Simulation summary

compound, case, functional, remark, result
α-quartz SiO2(10-10) with 7.6 vicinal silanols per nm², "etch step (*O)3Si(OH) + HCl(g) → (*O)3SiCl + H2O(g) (HCl replacing OH), 1.31 nm² cell", transition-state theory on HSE06-D3(BJ)//r2SCAN+rVV10, r2SCAN+rVV10 missed its lab check on barriers, "log₁₀[r(1 Torr, 25 °C)/s⁻¹] for reaction from the gas phase (r per free site) -17.0; log₁₀[r(1 Torr, 250 °C)/s⁻¹] for reaction from the gas phase (r per free site) -8.9; log₁₀[r(1 Torr, 600 °C)/s⁻¹] for reaction from the gas phase (r per free site) -4.5; common logarithm of the rate coefficient in s⁻¹ for crossing the barrier from the adsorbed state at 25 °C -13.4; common logarithm of the rate coefficient in s⁻¹ for crossing the barrier from the adsorbed state at 250 °C -2.5; common logarithm of the rate coefficient in s⁻¹ for crossing the barrier from the adsorbed state at 600 °C 3.2"
2×2 Al adatom structure of clean AlN(000-1), "reaction H2(g) → H* + H* (dissociative adsorption; H goes to the Al adatom and H to the N rest atom) at an adatom and the nearest rest atom (bare Al and bare N), 1.00 nm² cell", transition-state theory on HSE06-D3(BJ)//r2SCAN+rVV10, r2SCAN+rVV10 missed its lab check on barriers, log10 of the gas-surface reaction rate in s⁻¹ per free site at a reactant gas pressure of 1 Torr and 1100 °C 3.2; log10 of the gas-surface reaction rate in s⁻¹ per free site at a reactant gas pressure of 1 Torr and 1350 °C 3.3; log10 of the gas-surface reaction rate in s⁻¹ per free site at a reactant gas pressure of 1 Torr and 1600 °C 3.4
"Si(100)-(2×1), with one F on each dimer atom", "etch step (*Ge)2(*SiF)SiF + HF(g) → (*Ge)2SiF2 + *SiHF (HF breaking the Si-Si dimer bond; Ge in place of two of the site's Si neighbours), 1.18 nm² cell", transition-state theory on HSE06-D3(BJ)//r2SCAN+rVV10, r2SCAN+rVV10 missed its lab check on barriers, "log10 of the rate of passing over the activation barrier in s⁻¹ per available site, gas reactant at 1 Torr, 25 °C -18.3; log10 of the rate of passing over the activation barrier in s⁻¹ per available site, gas reactant at 1 Torr, 250 °C -9.1; log10 of the rate of passing over the activation barrier in s⁻¹ per available site, gas reactant at 1 Torr, 600 °C -4.1; log10 of the unimolecular rate constant in s⁻¹ at 25 °C, adsorbed state to transition state -11.9; log10 of the unimolecular rate constant in s⁻¹ at 250 °C, adsorbed state to transition state -1.4"
"H/Si(001)-(2×1), H-covered everywhere but the reaction site", "reaction SiH2Cl2(g) → SiH2Cl* + Cl* (dissociative adsorption; SiH2Cl goes to the Si atom and Cl to the Ge atom) at neighbouring atoms of two dimers in one row (bare Si and bare Ge), 2.36 nm² cell", transition-state theory on r2SCAN+rVV10, this method missed its lab check on barriers, log10 of the gas-surface reaction rate in s⁻¹ per free site at a reactant gas pressure of 1 Torr and 400 °C 2.2; log10 of the gas-surface reaction rate in s⁻¹ per free site at a reactant gas pressure of 1 Torr and 600 °C 2.0; log10 of the gas-surface reaction rate in s⁻¹ per free site at a reactant gas pressure of 1 Torr and 800 °C 2.0; log10 of the gas-surface reaction rate in s⁻¹ per free site at a reactant gas pressure of 1 Torr and 1000 °C 2.0; log10 of the rate coefficient in s⁻¹ for crossing the barrier out of the adsorbed state at 400 °C 10.4; log10 of the rate coefficient in s⁻¹ for crossing the barrier out of the adsorbed state at 600 °C 10.7
(110) surface of germanium with every outermost atom terminated by a single hydrogen atom, "etch step (*Ge)(*GeH)2GeH + H2(g) → (*Ge)(*GeH)GeH2 + *GeH2 (H2 breaking the Ge-Ge chain bond), 1.36 nm² cell", transition-state theory on r2SCAN+rVV10, this method missed its lab check on barriers, "log₁₀[r(1 Torr, 25 °C)/s⁻¹] for reaction from the gas phase (r per free site) -43.1; log₁₀[r(1 Torr, 250 °C)/s⁻¹] for reaction from the gas phase (r per free site) -22.4; log₁₀[r(1 Torr, 600 °C)/s⁻¹] for reaction from the gas phase (r per free site) -11.4"
bare (100) surface of MgO, "etch step CH2F2(g) → CH2F (on 1 Mg and 1 O) + F (on 1 Mg) (CH2F2 breaking its C-F bond), 1.41 nm² cell", transition-state theory on rev-vdW-DF2//r2SCAN+rVV10, not checked against measurements, "log₁₀[r(1 Torr, 25 °C)/s⁻¹] for reaction from the gas phase (r per free site) -29.3; log₁₀[r(1 Torr, 250 °C)/s⁻¹] for reaction from the gas phase (r per free site) -15.9; log₁₀[r(1 Torr, 600 °C)/s⁻¹] for reaction from the gas phase (r per free site) -8.6; common logarithm of the rate coefficient in s⁻¹ for crossing the barrier from the adsorbed state at 25 °C -23.0; common logarithm of the rate coefficient in s⁻¹ for crossing the barrier from the adsorbed state at 250 °C -7.9; common logarithm of the rate coefficient in s⁻¹ for crossing the barrier from the adsorbed state at 600 °C 0.2"
(0001) face of beta-Si3N4 carrying 6.0 OH and 6.0 NH groups per square nanometer, "etch step (*N)2(*NH)Si(OH) + H2O(g) → (*N)(*NH)Si(OH)2 + *NH (H2O breaking the Si-N back bond (to *N)), 1.50 nm² cell", transition-state theory on HSE06-D3(BJ)//r2SCAN+rVV10, "r2SCAN+rVV10 missed its lab check on barriers; the surface is metastable, as it has a lower form", "log₁₀[r(1 Torr, 25 °C)/s⁻¹] for reaction from the gas phase (r per free site) -23.2; log₁₀[r(1 Torr, 250 °C)/s⁻¹] for reaction from the gas phase (r per free site) -12.6; log₁₀[r(1 Torr, 600 °C)/s⁻¹] for reaction from the gas phase (r per free site) -6.8; common logarithm of the rate coefficient in s⁻¹ for crossing the barrier from the adsorbed state at 25 °C -21.2; common logarithm of the rate coefficient in s⁻¹ for crossing the barrier from the adsorbed state at 250 °C -6.9; common logarithm of the rate coefficient in s⁻¹ for crossing the barrier from the adsorbed state at 600 °C 0.7"
bare anatase TiO2(101), "etch step CCl4(g) → CCl3 (near the surface, with no covalent bond to it) + Cl (on 1 Ti), where the CCl3 is held as a cation (CCl4 breaking its C-Cl bond), 1.16 nm² cell", transition-state theory on RPBE//r2SCAN+rVV10, not checked against measurements; the saddle may be that of another motion, "log10 of the rate of passing over the activation barrier in s⁻¹ per available site, gas reactant at 1 Torr, 25 °C -28.4; log10 of the rate of passing over the activation barrier in s⁻¹ per available site, gas reactant at 1 Torr, 250 °C -15.2; log10 of the rate of passing over the activation barrier in s⁻¹ per available site, gas reactant at 1 Torr, 600 °C -8.0"